Calculated properties

According to rev-vdW-DF2, solid Co(tmeda)(hfac)2 (molecular crystal, space group P21/c, 4 formula units per primitive cell) (remark: this method missed its lab check on differences between like compounds; this functional's sublimation energies depend on the pseudopotentials) has a sublimation energy at 0 K without ZPE of 130.6 kJ mol⁻¹, a subl. enthalpy (298 K, ΔE_static − 2RT approximation) of 125.6 kJ mol⁻¹, a negative of the intermolecular lattice energy of 139.1 kJ mol⁻¹ and a ΔE_relax (isolated molecule, crystal geometry → optimized geometry) of -8.5 kJ mol⁻¹.